Simulation summary

Within DD-r²SCANH with spin-orbit coupling, monoclinic silver vanadium phosphorus oxide (Ag2VO2(PO4)) [C2/m, #12] is found to have a DD-r2SCANH minimum direct gap minus fundamental gap of 0.09 eV.

Within r2SCAN, a triclinic K8Ag8Bi7InCl40(112) slab [P-1, #2] is found to have an IP of 6.37 eV.

Within r2SCAN, cubic LiNi3Ga4 [Im-3m, #229] is found to have a shear elastic modulus of 53 GPa and a Young's modulus of 141 GPa.

monoclinic K3Tb(PO4)2 [P21/m, #11] was studied in the study of doping limits (r²SCAN, against HSE06's band edges), where its n-type doping limit below the CBM equals 2.00 eV and its p-type Fermi level limit above E_v equals 0.92 eV.